Compound, Symmetry, System, Method, Remark, Result
B3 (zinc blende) Al₀.₆₇Sc₀.₃₃N containing 12.5 at.% substitutional Mg (cation-site basis) and 4.17% compensating V_N (N-site basis), -, "stress-free, one quasi-random Al26Sc16Mg6N46 cell", HSE06 on r2SCAN+rVV10 geometries, not checked against measurements, "energy difference from the wurtzite phase, E − E_wurtzite 130.9 meV per formula unit"
amorphous 5:1:6 indium-gallium-zinc oxide, -, "In atom (neighbours O at 2.14, 2.14, 2.15, 2.18, 2.20 and 2.36 Å; nearest metal Zn at 2.99 Å; 4.17 Å from the defect) at an O vacancy holding two H (charge +1; as two H on metals; the missing O was bonded to 2 In and 1 Ga; nearest metals Ga at 1.7 Å, In at 2.1 Å, Zn at 3.1 Å, In at 3.3 Å and Zn at 3.3 Å)", HSE06 on r2SCAN geometries, a learned potential made the glass; the structure isn't a minimum in HSE06; this form is never the stable one in HSE06, site-projected s spin magnetisation (PAW sphere) -0.001 electrons; on-site p spin magnetisation within the PAW radius 0.001 electrons; spin-up minus spin-down d occupation in the atom's PAW sphere 0.001 electrons
the reaction HCl* + O* → OH* + Cl* on Si-terminated TaSi2(10-12), -, -, harmonic transition-state theory on optB88-vdW//rev-vdW-DF2, the same calculation in rev-vdW-DF2 missed its lab check on barriers; the surface itself rearranges, "log10 of the forward rate constant in site⁻¹ s⁻¹ at 200 °C and unit coverages 9.0; log10 of the forward rate constant in site⁻¹ s⁻¹ at 300 °C and unit coverages 9.3; log10 of the forward rate constant in site⁻¹ s⁻¹ at 400 °C and unit coverages 9.6; 300 °C reverse rate constant per site at unit coverages, log10(k/s⁻¹) 6.6"
free-standing (001) slab of polar orthorhombic (Pca21) HfO₂ with 6 cation layers, -, "polar axis c, in-plane lattice relaxed, with areas as cut, bare, faces named by its polarization as cut", r2SCAN on r2SCAN+rVV10 geometries, not checked against measurements, "relative energy of the parent bulk polymorph, referenced to bulk monoclinic P21/c 61.7 meV per cation"
diamond cubic Si, Fd-3m, "interstitial Zr, charge +1, spin 3/2, about Td symmetry", DD-PBE0 on HSE06 geometries, -, N↑ − N↓ summed over all Si atoms 2.21 electrons; N↑ − N↓ summed over all Zr atoms 0.79 electrons
unsupported 5-cation-layer Hf₀.₅Zr₀.₅O₂ (-111) slab cleaved from the monoclinic P21/c phase, -, "Hf and Zr in alternate planes, at +1.5% biaxial strain, bare", r2SCAN+rVV10, not checked against measurements, average surface M–O_2c bond length 1.98 Å; average net atomic charge (Bader) of surface oxygen with 2 cation neighbors -1.21 e; average surface M–O_3c bond length 2.17 Å; average net atomic charge (Bader) of surface oxygen with 3 cation neighbors -1.34 e; average surface M–O_4c bond length 2.21 Å; average net atomic charge (Bader) of surface oxygen with 4 cation neighbors -1.36 e
a-Ta₂O₅ (4.7 OH/nm²), -, "reaction C3H9Si* + H2 → C3H10Si + H* at a full inhibitor layer of (dimethylamino)trimethylsilane (bound by SiMe3(NMe2) + H* → SiC3H9* + C2H7N; 3.9 per nm²), 1.27 nm² cell", ωB97M-V//r2SCAN+rVV10, r2SCAN+rVV10 missed its lab check on layers' densities and losses; one patch of a glass that a learned potential made; the slab has a lower form, "energy barrier with respect to the adsorbed state 2.48 eV; ΔE‡ relative to the separated reactants 2.39 eV; reaction energy to the adsorbed products, relative to the separated reactants 0.88 eV; net reaction energy with reactants and products at infinite separation 1.59 eV; reaction energy between isolated reactants and isolated products, surface annealed 1.45 eV; product desorption energy 0.71 eV"
amorphous 2:1:1 indium-gallium-zinc oxide, -, "In atom (bonded to 5 O; 3.88 Å from the defect) at an O vacancy (charge 0; the missing O was bonded to 3 In and 1 Ga; nearest metals In at 1.5 Å, In at 1.9 Å, Ga at 2.4 Å, In at 2.8 Å and Zn at 3.2 Å)", r²SCAN, "such values missed their lab check, which had only other elements; a learned potential made the glass; includes a lasting rearrangement of the glass", indium-115 quadrupolar coupling C_Q 218 MHz; quadrupolar asymmetry parameter ηQ 0.42
aluminium nitride, "P6₃mc, hexagonal", "(01-12) surface plane, wurtzite structure, 18.3 Å slab, relaxed in the 1×1 cell, a corrugated cut whose sides interlock by 0.61 Å, with N outermost on both sides, on one of the slab's two faces, for the outermost N atom", r²SCAN, may depend on the slab's thickness, "surface-normal shift from the bulk lattice site (positive toward the vacuum, lower of 2 different values) -0.62 Å; outward displacement from the bulk site (the higher of its 2 distinct values) -0.10 Å; lateral displacement from the bulk site (the lower of its 2 distinct values) 0.10 Å; lateral displacement from the bulk site (the higher of its 2 distinct values) 0.93 Å; q_Bader (lower of 2 distinct values) -2.33 e; Bader atomic charge (maximum of 2 unique values) -1.73 e"
the gas-phase ligand exchange VOCl3 + AlH3 → VH(O)Cl2 + AlH2Cl, -, -, transition-state theory with Eckart tunneling on ωB97M-V//ωB97X-D3(BJ), "not checked against measurements; in ωB97M-V at 300 °C it's limited by collisions, so only an upper bound; overstated, as the saddle lies below the reactants; the pair may be trapped as a complex", log10 of the fraction of collisions leading to reaction at 100 °C (high-pressure limit) 0.0; log10 of the fraction of collisions leading to reaction at 200 °C (high-pressure limit) 0.0; log10 of the fraction of collisions leading to reaction at 300 °C (high-pressure limit) -0.2; log10 of the fraction of collisions leading to reaction at 400 °C (high-pressure limit) -0.5
pristine copper (111) substrate, -, "surface Cu atom (bonded to H and 9 Cu; level with the adsorbate-free surface's top heavy atom; one of 4 alike) beside the adsorbed product of the step H2 → H* + H* (H2 dissociates at a bond to H), coverage 1.14 per nm²", PBEsol ΔSCF on r2SCAN+rVV10 geometries, the product may have lower forms, "EB(Cu 2p3/2) (EF = 0, calibrated to one experimental line) 932.72 eV; Cu 2p3/2 binding energy shift relative to the substrate peak -0.09 eV"
isolated neutral Te–Pb diatomic system, -, "lowest electronic state found, relative to the separate atoms", scalar-relativistic r2SCAN, "not checked against measurements; lacks spin-orbit coupling, which matters here", interaction energy at a separation of 2 Å 2.007 eV; interaction energy at a separation of 2.2 Å -1.900 eV; interaction energy at a separation of 2.4 Å -3.477 eV
zincblende boron monophosphide, -, "Niᵢ defect, neutral, 1e20 defects/cm³", HSE06 (partly with r2SCAN force constants) + T-matrix and Boltzmann transport, the same calculation in r2SCAN missed its lab check, mean defect scattering rate of 1.5 THz phonons 0.44 ns⁻¹; mean defect scattering rate of 2 THz phonons 3.2 ns⁻¹; mean defect scattering rate of 3 THz phonons 720 ns⁻¹; mean defect scattering rate of 4 THz phonons 27 ns⁻¹; mean defect scattering rate of 6 THz phonons 20 ns⁻¹; mean defect scattering rate of 8 THz phonons 33 ns⁻¹
[TiO(C₂H₄O₂)(H₂O)₄]2+ cation in aqueous media, -, "octahedral, singlet, ligand bound by 1 carboxyl O, protonated at carboxyl O; ligand, in any protonation state: acetate", ωB97M-V/SMD//B3LYP-D4 with 12 explicit outer waters, -, total charge on the outer waters from IAO population analysis 0.69 e
CuAu-ordered GaAlAs2, P-4m2, "Bi on Ga's site, an ordered alloy", r2SCAN with HSE06 band edges, such peaks were too low in GaN, emission maximum assuming radiative electron capture by a center of charge +1 0.88 eV
a single Ru adatom on bare TaC(100), -, -, rev-vdW-DF2, the same calculation in r2SCAN+rVV10 missed its lab check on metal adatoms, adsorption energy relative to the free atom (negative = bound) -5.193 eV
reactant adduct in the vapor-phase ligand-exchange step WO₂Cl₂ + BH₃ → WH(O)₂Cl + BH₂Cl, -, singlet, ωB97M-V//ωB97X-D3(BJ), not checked against measurements, relative enthalpy at 298 K (vs. separated reactants) -89.0 kJ/mol
CHC(a) → CH(a) + C(a) on the rhodium (111) surface, -, -, RPBE//rev-vdW-DF2, not checked against measurements, "reaction energy E_rxn, non-interacting separate adsorbates -0.42 eV"
phosphorus at the coincidence-lattice interface of copper (111) with the (0001) face of β-phase Si₃N₄, -, "one solute atom per 0.50 nm², matched at 9:1 surface cells, rotated by 0°, Si3N4 strained by -0.3% and -0.3%", GGA-PBEsol, "the same calculation in r2SCAN missed its lab check; an idealized interface, with no sites tried inside the Si3N4; the conductor would break within itself first; the fracture surfaces are metastable; includes a transfer of charge that parted faces wouldn't have", "Rice-Wang ΔW_sep per solute, solute retained on the cleaved Si₃N₄ surface (< 0 embrittling) 0.13 eV"
wurtzite Al₀.₇₅Sc₀.₂₅N in which Be replaces 8.33% of the cations and O replaces 8.33% of the anions, -, "stress-free, one quasi-random Al32Sc12Be4N44O4 cell", r2SCAN+rVV10, -, "ε⊥^S (static, E ⊥ c) 8.96; static dielectric constant along c at fixed strain 12.03"
β-trisilicon tetranitride, -, "C_N–P_Si, in its lowest form at each charge", HSE, the supercell may bias an open shell's anisotropy; its two charges lie on unlike sites or axes; not checked against measurements, "Fermi level above EV at which the stable charge state changes between +1 and 0, for a hydrostatic volume change of -1.5% 0.994 eV; Fermi level above EV at which the stable charge state changes between +1 and 0, for a hydrostatic volume change of +1.5% 1.036 eV; CTL (+1/0) referenced to the valence band edge, -2% in-plane biaxial strain on (001) 0.751 eV; CTL (+1/0) referenced to the valence band edge, +2% in-plane biaxial strain on (001) 1.285 eV; ε(+1/0) − E_VBM for the lowest-energy orientation under [100] uniaxial stress at -1% strain 0.940 eV; ε(+1/0) − E_VBM for the lowest-energy orientation under [100] uniaxial stress at +1% strain 1.042 eV"
Cu2O(100) with 5.6 bridging OH per nm² (a model of copper's native oxide), -, "reaction O-H* + MoCl5 → O-MoCl4* + HCl at a full inhibitor layer of bis(dimethylamino)dimethylsilane (bound by SiMe2(NMe2)2 + H* → SiC4H12N* + C2H7N; 1.4 per nm²), 1.43 nm² cell", r2SCAN+rVV10, not checked against measurements; an unconfirmed saddle, "ΔE‡ relative to the separated reactants -1.69 eV; energy barrier with respect to the adsorbed state 0.82 eV; shift of the transition-state energy by the inhibitor, inhibited less uninhibited surface, each at its best site 0.55 eV"
anatase TiO₂ with 1 Ti replaced by Sn in a supercell of 16 formula units, -, "stress-free, space group P-4m2, the ideal anatase cell's axes a ≤ b", GGA-PBEsol, the same calculation in PBEsol on the r2SCAN+rVV10 structure missed its lab check, ε∞ along a 6.59; high-frequency relative permittivity ε∞ in the b direction 6.59; ε∞ (E ∥ c) 6.10
substitutional Cu at the Ru site 4.3 Å below the Al-terminated RuAl(100) surface, -, -, r2SCAN+rVV10 on rescaled rev-vdW-DF2 geometries, the same calculation in rev-vdW-DF2 missed its lab check on pure metals, energy to replace one ruthenium atom with copper using the elemental solids as reservoirs 0.16 eV